Compound, Symmetry, System, Theory, Result
stannite Cu₂ZnSiTe₄, -, +3% biaxial strain in the (110) plane, PET-OMat-S (machine-learned potential), volume per atom 28.4 Å3/atom
SrTi2HfO6, P4/mmm, at 2 GPa, r2SCAN, volume per atom 11.4 Å3/atom
CS₂, P4₂/mnm, -, HSE06+D3, calculated bandgap energy 4.06 eV
Co₂Ni₃Al₃, Amm2, at 2.5 GPa, PBEsol, cell length a 3.716 Å; cell parameter along the b axis 7.356 Å; c lattice constant 6.486 Å; density 7.023 g/cc; avg. NN distance r_NN 2.407 Å; shortest Ni–neighbor distance in the first coordination shell 2.370 Å